Computed values

Nb5Au [P2/m]; DFT (r2SCAN); density of states within about 0.4 eV of the Fermi level: 0.895 states/eV per atom
β-Cr2N [P-31m], indium on the chromium site, sublattice concentration 1/18; HISS+SOC; density of states within about 0.4 eV of the Fermi level: 0.250 states/eV per atom
ScAuGa [P-6m2], cadmium on the gallium site, sublattice concentration 1/12; r2SCAN+SOC; density of states within about 0.4 eV of the Fermi level: 0.436 states/eV per atom
Ti5Sn3 [P63/mcm], arsenic on the tin site, doped with 16.7% arsenic; TM; density of states within about 0.4 eV of the Fermi level: 0.874 states/eV per atom
VOs [Pm-3m]; OFR2 (remark: doubtful: a missing or small moment may come from starting with too little spin, or none); density of states within about 0.4 eV of the Fermi level: 1.251 states/eV per atom
Hf3Zr3CoAlIn [P-6]; DFT (r2SCAN); density of states within about 0.4 eV of the Fermi level: 0.941 states/eV per atom; energy of mixing from Hf3Zr3CoIn2 and Hf3Zr3CoAl2 in the P-62m structure: -0.916 meV/atom
Ga5AlSn [P4/mmm]; DFT (LDA); density of states within about 0.4 eV of the Fermi level: 0.393 states/eV per atom
SrPtGa [P63/mmc]; DFT (LDA); density of states within about 0.4 eV of the Fermi level: 0.567 states/eV per atom